Calculated properties

Formula  System  Method  Remark  Reactive adsorption energy E_ads vs. gas-phase adsorbate (more negative = stronger binding) [eV]
GaMe3 adsorbed on bare rutile TiO2(110)  coverage 0.87 per nm², reacted: split into GaC2H6 (on O) and CH3 (on O), 1 Ga-C bond opened  r2SCAN+rVV10  not checked against measurements; electrons probably enter the slab's conduction band, so it's sensitive to the cell and method; depends on the slab's thickness; other products may be lower  -1.44
HCl on the 2×1 Si(100) surface, each dimer half NH2- and half H-terminated, with the NH2 ends all on one side of the row  coverage 0.85 per nm², reacted: split into Cl (unbound) and H (on N), 1 Cl-H bond opened  HSE06-D3//r2SCAN+rVV10  not checked against measurements; other products may be lower  -0.97
XeF2 adsorbed on hydroxylated hexagonal La2O3(0001) with 10.0 OH per nm²  coverage 0.83 per nm², reacted: split into Xe (unbound) and 2 × F (on La), 2 Xe-F bonds opened  rev-vdW-DF2//r2SCAN+rVV10  not checked against measurements; one of several forms of this termination; the surface is metastable, as it has a lower form; other products may be lower  -4.23
MeCHO adsorbed on Co(0001), with a full layer of H in fcc hollows  coverage 1.19 per nm², reacted: C2H5O (with H from the surface, on Co)  rev-vdW-DF2  not checked against measurements; other products may be lower  -0.75
SiH3(NMe2) adsorbed on bare amorphous InGaZnO4  coverage 0.86 per nm², reacted: split into SiC2H8N (on O and Zn) and H (on Ga), 1 Si-H bond opened  HSE06-D3//r2SCAN+rVV10  not checked against measurements; one small patch, and a learned potential made the glass; other products may be lower  -3.18
acetic acid adsorbed on Si0.5Ge0.5(100)-(2×1), with one H on each dimer atom  coverage 0.82 per nm², reacted: C2H5O2 (with H from the surface, on Si)  HSE06-D3//r2SCAN+rVV10  not checked against measurements; one random arrangement of the alloy; other products may be lower  -1.13
SiH4(ads) on bare monoclinic-phase HfO2(001)  coverage 0.95 per nm², reacted: split into SiH3 (on Hf and O) and H (on Hf), 1 Si-H bond opened  RPBE-D3//r2SCAN+rVV10  not checked against measurements; the surface is metastable, as it has a lower form; other products may be lower  -1.33
atomic O adsorbed on α-cristobalite SiO2(101) with 2.4 OSiMe3 and 2.4 OH per nm²  coverage 0.61 per nm², reacted: CH3O (with CH3 from the surface, on Si)  r2SCAN+rVV10  not checked against measurements; one of several forms of this termination; other products may be lower  -5.64
HBr on bare TiN(111) (Ti termination)  coverage 1.08 per nm², reacted: split into Br (on Ti) and H (on Ti), 1 Br-H bond opened  r2SCAN+rVV10  this method missed its lab check; the slab's magnetism is unchecked; the slab's magnetism is probably much exaggerated; other products may be lower  -4.60
SiCl4 on unpassivated AlN(10-10)  coverage 1.08 per nm², reacted: split into SiCl3 (on Al and N) and Cl (on Al), 1 Si-Cl bond opened  HSE06-D3//r2SCAN+rVV10  not checked against measurements; other products may be lower  -3.96
AlMe3 adsorbed on bare Ti(0001)  coverage 0.84 per nm², reacted: split into AlC3H7 (on Ti) and 2 × H (on Ti), 2 C-H bonds opened  vdW-DF2  the same calculation in r2SCAN+rVV10 missed its lab check; counts from the monomer, though the vapour can be largely dimers; other products may be lower  -2.93
SiH2I2 adsorbed on bare α-Al2O3(0001)  coverage 0.73 per nm², reacted: split into SiH (on O), H (on Al) and 2 × I (on Al), 1 Si-H and 2 I-Si bonds opened  rev-vdW-DF2//r2SCAN+rVV10  not checked against measurements; other products may be lower  -5.05
SiCl4/wz-ZnO(10-10) (clean)  coverage 0.75 per nm², reacted: split into SiCl3 (on O and Zn) and Cl (on Zn), 1 Si-Cl bond opened  RPBE-D3//r2SCAN+rVV10  not checked against measurements; other products may be lower  -2.44
RuO4 adsorbed on amorphous Si2N2O with 1.7 NH2, 3.4 OH and 3.4 NH per nm²  coverage 0.85 per nm², reacted: RuNO4H2 (with NH2 from the surface, on Si)  r2SCAN+rVV10  not checked against measurements; one small patch, and a learned potential made the glass; the surface is metastable, as it has a lower form; other products may be lower  -0.80
ethanethiol on the bare GaN(10-10) surface  coverage 1.01 per nm², reacted: split into C2H5S (on Ga) and H (on N), 1 S-H bond opened  ωB97M-V//r2SCAN+rVV10  not checked against measurements; other products may be lower  -2.88
atomic N adsorbed on Ru(0001), with a full layer of H in fcc hollows  coverage 0.99 per nm², reacted: NH (with H from the surface, on Ru)  rev-vdW-DF2  not checked against measurements; other products may be lower  -5.71